First-principles data

formula	space group	system	functional	remark	result
Os4Au5	I4/mmm	-	PBEsol	without LO-TO splitting	highest phonon wavenumber at q = 0 (without LO–TO splitting) 235 cm⁻¹
C10H10Cl2N2Pd	C2/m	-	rev-vdW-DF2	doubtful: it includes the strain energy of another functional's geometry	E_form -0.12 eV atom⁻¹
trigonal Zn₇MgS₇Se	P3m1	-	PBEsol	-	median of the energy distribution of optical transitions 6.086 eV
orthorhombic C₁₀H₆N₄O₄	Fmmm	-	HSE06+D3(BJ)	doubtful	me* 1.49 mₑ
C12H16NiO2S8	P-1	at 4 GPa	HSE06+D3(BJ)	-	lowest q = 0 optical phonon frequency ν_opt (minus sign if imaginary) 64.48 cm⁻¹
C6H8N2O2	P21/c	-	HLE17	-	computed minimum vertical band gap 2.422 eV
trigonal MoCr₂S₂Se₄	P3m1	-	HSE06	-	computed bandgap 1.09 eV
trigonal Li₂SnF₆ (lithium hexafluorostannate)	P321	under biaxial strain of +2% in the (101̄0) plane, other dimensions fixed	PBEsol	-	energy difference ΔE with respect to the unstrained lattice 2.283 meV per atom; mean in-plane stress (negative in compression) 1.484 GPa
orthorhombic Pt₆CoW	Fmmm	-	EAM (force field)	-	average volume per atom 14.8 A^3/atom
AlBiO3	C2/m	+2% biaxial strain in the (001) plane	r²SCAN	-	me* 0.74 mₑ
inverse Heusler CoFe₂Si	F4̄3m	+2% (001) biaxial strain	PET-OMat-S (machine-learned potential)	-	energy difference ΔE with respect to the unstrained lattice 7.539 meV per atom; mean in-plane stress (negative in compression) 5.424 GPa
orthorhombic CS₂ (carbon disulphide)	Cmce	under 2 GPa pressure	LDA	-	average volume per atom 19.3 A^3/atom
rhombohedral Sc₂Te₂S	R3̄m	-	rev-vdW-DF2	-	average volume per atom 25.2 A^3/atom
tetragonal Li₂TlCsBr₄	I4̄2m	-	HSE06	-	computed minimum vertical band gap 4.756 eV
trigonal Ti₄TaS₆Se₄	P3m1	at the lattice parameters of TaSn₄S₆Se₄	vdW-DF-cx	-	D(E) averaged from about 0.4 eV below to about 0.4 eV above EF 0.559 states/eV per atom
V3Se	I-42m	-	r²SCAN	-	volumetric mass density 7.059 g/cm³; average nearest-neighbour interatomic distance 2.432 Å; lattice parameter a 9.596 Å; lattice parameter c 4.736 Å; Se-site bond length averaged over the 8 nearest neighbours 2.467 Å